{"formula": "ZrFeAl₅", "sg": "No. 123", "xc": "DFT (r2SCAN)", "bare Drude plasma energy [eV]": 3.58, "lowest of the three principal unscreened plasma energies [eV]": 3.28, "lowest plasmon energy [eV]": 16.68, "total solar absorptance of an opaque surface [%]": 47, "visible light transmittance of a 10 nm film [%]": 25, "hyperbolic bandwidth [eV]": 0.00}